Computed values

| formula | case | theory | remark | result |
|---|---|---|---|---|
| organosilicate glass (SiCOH) with 25% of the bridging O atoms replaced by CH2 (Si32C16O48H32 supercell) | reaction Si-C + H2 → Si-H + H-C of one molecule with one Si-C bond, at one 1.86 Å bond picked for a low transition state, with the attacked Si bonded to 1 O and 3 C, and the leaving C to 2 H and 2 Si at angles of 99°, 107° and 132° to the bond, in the product | r2SCAN+rVV10 | the glass is a bond-switching model | separation between the Si under attack and the departing C 3.18 Å; Si–H distance (attacked atom to the molecule's attacking atom) 1.48 Å; interatomic distance between the reacting molecule's attacking H and the migrating H 2.34 Å; separation between the departing carbon and the hydrogen being transferred 1.09 Å |
| hydrogenated amorphous silicon-carbon alloy (a-SiC:H) with 42 at.% H (model composition Si40C44H60) | reaction Si-CH3 + H2 → Si-H + CH4 of one molecule with one Si-CH3 bond, at one 1.88 Å bond picked for a low transition state and for a low product, with the attacked Si bonded to 2 C and 2 Si, and the leaving C to 3 H and 1 Si at angles of 108°, 109° and 114° to the bond, with the molecule beside it, before it reacts | r2SCAN+rVV10 | the glass is a bond-switching model | separation between the Si under attack and the departing C 1.89 Å; Si–H distance (attacked atom to the molecule's attacking atom) 2.91 Å; interatomic distance between the reacting molecule's attacking H and the migrating H 0.74 Å; separation between the departing carbon and the hydrogen being transferred 2.73 Å |
| non-crystalline SiCN hydrogenated to 39 at.% H (cell formula Si36N22C28H54) | reaction Si-C + CH3OH → Si-OCH3 + H-C of one molecule with one Si-C bond, at one 1.87 Å bond picked as typical, with the attacked Si bonded to 1 N and 3 C, and the leaving C to 2 H and 2 Si at angles of 105°, 113° and 117° to the bond, with the molecule beside it, before it reacts | r2SCAN+rVV10 | the glass is a bond-switching model | separation between the Si under attack and the departing C 1.87 Å; Si–O_mol distance at the attacked Si 5.17 Å; d(O_molecule–H_transferred) 0.97 Å; separation between the departing carbon and the hydrogen being transferred 5.16 Å |
| non-crystalline SiCN hydrogenated to 21 at.% H (cell formula Si46N32C26H28) | reaction Si-C + HF → Si-F + H-C of one molecule with one Si-C bond, at one 1.88 Å bond picked as typical, with the attacked Si bonded to 4 C, and the leaving C to 1 H and 3 Si at angles of 92°, 113° and 137° to the bond, with the molecule beside it, before it reacts | r2SCAN+rVV10 | the glass is a bond-switching model | separation between the Si under attack and the departing C 1.91 Å; Si–F_mol distance at the attacked Si 3.35 Å; d(F_molecule–H_transferred) 0.95 Å; separation between the departing carbon and the hydrogen being transferred 1.91 Å |
| carbon-doped oxide (SiCOH) with two CH3 for every three Si (amorphous Si27C18O45H54 model) | reaction Si-CH3 + NH3 → Si-NH2 + CH4 of one molecule with one Si-CH3 bond, at one 1.83 Å bond picked as typical, with the attacked Si bonded to 3 O and 1 C, and the leaving C to 3 H and 1 Si at angles of 108°, 111° and 113° to the bond, with the molecule beside it, before it reacts | r2SCAN+rVV10 | the glass is a bond-switching model | separation between the Si under attack and the departing C 1.83 Å; Si–N_mol distance at the attacked Si 3.36 Å; d(N_molecule–H_transferred) 1.02 Å; separation between the departing carbon and the hydrogen being transferred 3.59 Å |
| SiBCN glass (H atomic fraction 8%, model stoichiometry Si28B24N54C8H10) | reaction Si-C + HBr → Si-Br + H-C of one molecule with one Si-C bond, at one 1.77 Å bond picked for a low product, with the attacked Si bonded to 2 N and 1 C, and the leaving C to 1 B and 2 Si at angles of 110° and 117° to the bond, in the product | r2SCAN+rVV10 | the glass is a bond-switching model; other bonds change too; the molecule splits at another bond first; the attacked bond doesn't fully break | separation between the Si under attack and the departing C 1.89 Å; Si–Br_mol distance at the attacked Si 2.30 Å; d(Br_molecule–H_transferred) 3.54 Å; separation between the departing carbon and the hydrogen being transferred 1.10 Å |
| amorphous Si42C10O64 cell representing H-free SiOC with 9 at.% C | reaction Si-C + H2O → Si-OH + H-C of one molecule with one Si-C bond, at one 1.98 Å bond picked for a low product, with the attacked Si bonded to 3 O and 1 C, and the leaving C to 4 Si at angles of 108°, 108° and 120° to the bond, with the molecule beside it, before it reacts | r2SCAN+rVV10 | the glass is a bond-switching model; other bonds change too | separation between the Si under attack and the departing C 1.98 Å; Si–O_mol distance at the attacked Si 4.92 Å; d(O_molecule–H_transferred) 0.98 Å; separation between the departing carbon and the hydrogen being transferred 5.19 Å |
| SiOCN glass (H atomic fraction 11%, model stoichiometry Si40O40N18C10H14) | reaction Si-C + H2 → Si-H + H-C of one molecule with one Si-C bond, at one 1.98 Å bond picked for a low product, with the attacked Si bonded to 3 O and 1 C, and the leaving C to 2 H and 2 Si at angles of 101°, 102° and 140° to the bond, with the molecule beside it, before it reacts | r2SCAN+rVV10 | the glass is a bond-switching model | separation between the Si under attack and the departing C 1.98 Å; Si–H distance (attacked atom to the molecule's attacking atom) 5.40 Å; interatomic distance between the reacting molecule's attacking H and the migrating H 0.75 Å; separation between the departing carbon and the hydrogen being transferred 3.72 Å |